At the DD-r2SCANH with spin-orbit coupling level, ZnBe3Se4 [I-42m] shows an excess of the least direct gap over the band gap by DD-r2SCANH of 0.00 eV. At the the Boltzmann equation for a metal (on r2SCAN's electron-phonon coupling, with PBEsol's spin-orbit correction) level, ScZrSb₂ [P4/mmm] (spin-orbit: if heavy) shows a phonon-limited resistivity at 300 K of 33.71 μΩ cm, a phonon-limited resistivity at 300 K along the best direction in r2SCAN, with any correction for spin-orbit coupling of 27.17 μΩ cm, a ratio of the highest to the lowest resistivity by direction in r2SCAN, with any correction for spin-orbit coupling of 1.41, a mean free path of electrons at 300 K in r2SCAN, with any correction for spin-orbit coupling of 5.4 nm, a Drude lifetime of the electrons at 300 K in r2SCAN, with any correction for spin-orbit coupling of 8.4 fs and a resistivity at 300 K of a square wire 8 nm wide in r2SCAN, with any correction for spin-orbit coupling of 36.1 μΩ cm. At the r2SCAN meta-GGA level, Co₅Be₃GeSi [R3m] shows a shear modulus of 145 GPa and a Young's modulus of 360 GPa. According to r2SCAN meta-GGA, Zn₃Sb₂Se₆ [I4̄3m] has a formation energy of -0.58 eV per atom. According to r2SCAN meta-GGA, MnAlB [Cmcm] has a net magnetic moment of 0.00 μB per atom. According to HSE06 hybrid DFT, SiC [Pbca] has a theoretical band gap of 3.28 eV. When SiC (3C) is measured, the band gap is 2.3 eV (indirect; same value listed for 0 K and room temperature). At the HSE06+D3 level, IrAsS3 [Pnma] shows a net magnetic moment of 0.00 μB per atom. According to r2SCAN+U, KVO2 [C2/m] has a density of 4.10 g/cm³ and an energy above competing phases of 34 meV/atom. At the r2SCAN+rVV10 level, Li₃Ag₃PbBr₈ [R3̄m] shows a net magnetic moment of 0.00 μB per atom. At the perturbation theory (r2SCAN) level, SbS₂ [C2/m] shows an electronic permittivity, as AMSET was given it of 10.7. At the r2SCAN+rVV10 level, InPCl₈ [I4̄] shows a density of 2.39 g/cm³, an energy above competing phases of 12 meV/atom and a cohesive energy of 2.74 eV/atom. According to Boltzmann equation in the hybrid HSE06, Ga₂Al₃Ge₁₀P₅ [Pmm2] (temperature: 300) has a mean lattice thermal conductivity in HSE06 at 300 K of 25.9 W/(m K), a lattice thermal conductivity in its worst direction at 300 K by the Boltzmann equation in HSE06 of 17.52 W/(m K), a ratio of the best direction's lattice thermal conductivity to the worst's at 300 K by the Boltzmann equation in HSE06 of 1.99, a mean width of the phonons, as a share of their frequency, at 300 K by the Boltzmann equation in HSE06 of 0.44 % and a share of the lattice thermal conductivity that is tunnelling between modes at 300 K by the Boltzmann equation in HSE06 of 0.68 %. At the r2SCAN+rVV10 level, BaSr₃Zn₄Sn₁₉ [R3c] shows a lattice thermal conductivity along a at 300 K by the Boltzmann equation in r2SCAN of 0.50 W/(m K), a lattice thermal conductivity along b at 300 K by the Boltzmann equation in r2SCAN of 0.50 W/(m K), a lattice thermal conductivity along c at 300 K by the Boltzmann equation in r2SCAN of 0.62 W/(m K), a free path beyond which half of the heat is carried at 300 K by the Boltzmann equation in r2SCAN of 36.1 nm, a mean lattice thermal conductivity with one isotope of each element at 300 K by the Boltzmann equation in r2SCAN of 0.54 W/(m K) and a share of the heat-carrying phonons' scattering that is by four-phonon collisions at 300 K by the Boltzmann equation in r2SCAN of 8.0 %. According to r2SCAN+U, Lu₄HfTi₃O₁₄ [Cc] has an energy above competing phases of 24 meV/atom. At the r2SCAN+rVV10 level, LiSrGaAl₂N₄ [P4₂/m] shows a bulk modulus of 140 GPa. At the a learned potential, quasi-harmonic to first order, on a structure that the potential relaxed and DFT didn't level, CuMn₂InTe₄ [I4̄2m] shows a mean linear thermal expansion at 300 K by a learned potential of 5.8 10⁻⁶/K, a mean linear thermal expansion from 300 to 1000 K by a learned potential of 6.2 10⁻⁶/K, a mean Grüneisen parameter at 300 K by a learned potential of 0.62, a thermal pressure coefficient at 300 K by a learned potential of 0.80 MPa/K, a thermal expansion along a at 300 K by a learned potential of 7.7 10⁻⁶/K and a thermal expansion along b at 300 K by a learned potential of 7.7 10⁻⁶/K.